First-principles data

[r²SCAN shifted to the HSE06 gap] rock-salt CsF: direct-transition absorption onset at α = 10 × 10⁴ cm⁻¹ = 8.60 eV, linear absorption coefficient (direct transitions, 589 nm) = 0.00 per μm, ideal solar cell efficiency η (thickness L = 0.5 μm, direct absorption) = 0.0 %
[DFT-r2SCAN] BaBeH₄ [P4₂/nmc, no. 137]: cell volume per atom = 13 A^3/atom
[DFT-HSE06] YbV₄O₈ [P2₁/c, no. 14]: maximum magnitude of the atomic-sphere moment μ(V) = 1.52 Bohr magnetons, maximum magnitude of the atomic-sphere moment μ(Yb) = 0.98 Bohr magnetons
[DFT-r2SCAN] Sr₄Ir₂Zn₃ [C2/m, no. 12]: L* = 73, redness (a*) = 1, colour coordinate b* = 6, C* = 6
[r²SCAN+rVV10] GdAgTe₂ [P4̄2₁m, no. 113]: formation energy from the elements = -1.1 eV/atom
[DFT-r2SCAN] ScFe₄Ga [F4̄3m, no. 216]: cell volume per atom = 14 A^3/atom
[DFT-r2SCAN] Sc₄Rh₃Ge [Pmmm, no. 47]: cell volume per atom = 17 A^3/atom
[DFT-r2SCAN] Hf₃Ti₂Bi₄ [C2/m, no. 12]: ρλ product along the least favorable axis = 59.4 ×10⁻¹⁶ Ω m²
[r²SCAN+U] NiCr₂GeO₆ [R3, no. 146]: electron effective mass for density of states calculations = 3.6 m_0, electron effective density of states (Nc) at 300 K = 1.7e+20 cm⁻³, spacing of the two lowest conduction bands in the spin channel of the CBM = 0.33 eV, opposite-spin CB edge relative to the overall CB minimum = 0.78 eV, effective hole mass = 5.6 m_0, density of states effective mass of holes = 15 m_0
[r²SCAN+rVV10] NaTlF2 [P4/nmm]: energy offset between the first and second valence bands = 0.46 eV
[r²SCAN+rVV10] C18H13BrO2S [P21]: formation energy from the elements = -0.1 eV/atom
[DFT-r2SCAN] Er₂(C₂O₄)(HPO₃)₂·4H₂O [P1̄, no. 2]: single-crystal elastic constant C24 = 9.0 GPa, single-crystal elastic constant C25 = 2.7 GPa, single-crystal elastic constant C26 = -15.3 GPa, single-crystal elastic constant C34 = 7.9 GPa, single-crystal elastic constant C35 = 13.7 GPa, single-crystal elastic constant C36 = -3.2 GPa
[r²SCAN+rVV10] Li(N₂H₄)(BH₄) [Cc, no. 9]: K0 = 17 GPa
[r²SCAN+rVV10] RbAg₂AsS₄ [I222, no. 23]: electron effective mass along the a axis = 0.49 m_0, electron mass parallel to the b-axis = 0.55 m_0, effective mass of electrons along the crystallographic c axis = 0.59 m_0
[r²SCAN+rVV10] IrH₇F₁₂ [C2/m, no. 12]: minimum hydrogen–fluorine bond distance d_min = 0.98 Å, minimum iridium–fluorine bond distance d_min = 1.87 Å
[r²SCAN+rVV10] Ba₂ErCl₇ [P2₁/c, no. 14]: average electron effective mass = 6.50 m_0
[r²SCAN+U] Sr(VO)₂(PO₄)₂·4H₂O [Cc, no. 9]: minimum hydrogen–oxygen bond distance d_min = 0.97 Å, minimum phosphorus–oxygen bond distance d_min = 1.53 Å, minimum vanadium–oxygen bond distance d_min = 1.60 Å, minimum strontium–oxygen bond distance d_min = 2.54 Å
[DFT-r2SCAN] La₆Pt₅Au [C2/m, no. 12]: absorption cross section per unit volume of a small sphere in water from 400 to 700 nm = 23 μm²/μm³, absorption cross section per unit volume of a small sphere in water from 700 to 1350 nm = 4.0 μm²/μm³
[DFT-HSE06] Rb2TcI2Cl4 [I4/mmm]: computed bandgap = 2.6 eV
[DFT-r2SCAN] Sc₄P₃S [Pm3̄m, no. 221]: minimum scandium–phosphorus bond distance d_min = 2.64 Å, minimum scandium–sulfur bond distance d_min = 2.64 Å
[DFT-r2SCAN] Ag₄ZnPd₃O₈ [C2/m, no. 12]: Bader volume averaged over Ag sites = 19.3 Å^3, Bader volume averaged over Zn sites = 8.9 Å^3, Bader volume averaged over Pd sites = 11.8 Å^3, Bader volume averaged over O sites = 10.9 Å^3
[DFT-r2SCAN] Sr₂CaRh₄As₃ [P4̄m2, no. 115]: Im ε_inter at ħω = 0.5 eV = 41, Im ε_inter at ħω = 0.75 eV = 38, Im ε_inter at ħω = 1 eV = 31, Im ε_inter at ħω = 1.25 eV = 20, Im ε_inter at ħω = 1.5 eV = 14, Im ε_inter at ħω = 2 eV = 15
[DFT-r2SCAN] LaNiCu [Pmma]: PDOS(EF) of lanthanum 5d orbitals per eV per atom of La = 0.92, PDOS(EF) of lanthanum 4f orbitals per eV per atom of La = 0.077, PDOS(EF) of nickel 3d orbitals per eV per atom of Ni = 0.45, PDOS(EF) of copper 3d orbitals per eV per atom of Cu = 0.084
[DFT-r2SCAN] SrMg₉Pt₂ [I4₁/amd, no. 141]: D(EF) with spin-orbit interaction = 0.60 per eV per atom
[DFT-r2SCAN] BaAg3Ge [I4mm]: reflectivity at 450 nm = 59 %, reflectivity at 550 nm = 55 %, reflectivity at 633 nm = 56 %, reflectivity at 650 nm = 56 %
[r²SCAN+rVV10] La₂ZnSb [Amm2, no. 38]: D(EF) with spin-orbit interaction = 0.74 per eV per atom
[DFT-r2SCAN] Sc₄SbN₃ [P6₃/mmc, no. 194]: ε1 at 633 nm = -4.4, imaginary part of the relative permittivity at 633 nm = 5.0
[r²SCAN + spin-orbit coupling] N₃S₃F₃ [R3̄, no. 148]: spin-splitting energy ΔE (VB) = 0.00 meV, coefficient α of the SOC-induced valence-band spin splitting = 0.00 eV Å, conduction band spin-splitting energy = 0.00 meV, linear spin-splitting coefficient of the conduction band = 0.00 eV Å
[DFT-r2SCAN] Sr₂Cu(BO₃)₂ [C2/m, no. 12]: minimum boron–oxygen bond distance d_min = 1.35 Å, minimum copper–oxygen bond distance d_min = 1.94 Å, minimum strontium–oxygen bond distance d_min = 2.51 Å
[DFT-r2SCAN] Pb₂FeIrO₈ [Cmmm, no. 65], 193Ir Mössbauer spectrum: isomer shift at Ir nuclei with respect to a metallic Ir absorber = -0.11 mm/s
[r²SCAN+U] Fr₂LiMnO₄ [Cmc2₁, no. 36]: hole effective mass along the a axis = 2.3 m_0, effective hole mass parallel to b = 11 m_0
[r²SCAN+rVV10] TiC5H5Cl3 [P21/m]: mn* at 17° to the bc-plane normal = 16 m_0, electron mass parallel to the b-axis = 16 m_0, conduction-band effective mass at 17° from the c axis = 22 m_0